| Formula | System | Functional | Remark | O 1s XPS binding energy shift (initial-state approximation) referenced to the mean of all O sites in the defect-free film [eV] | O 1s BE shift (initial state only, same atom, defective minus pristine) [eV] |
|---|---|---|---|---|---|
| amorphous InGaZnO4 | O atom (bonded to 2 In and 2 Ga; 3.12 Å from the defect) at an O vacancy holding one H (charge +1; as H on metal; the missing O was bonded to 3 In and 1 Zn; nearest metals Zn at 1.8 Å, In at 2.2 Å, In at 2.3 Å, In at 2.5 Å and Zn at 3.0 Å) | r2SCAN meta-GGA | not checked against measurements; a learned potential made the glass; without the cell's charged background, about 0.2 eV higher per unit of positive charge; with the core hole its sign may differ | -0.29 | 0.07 |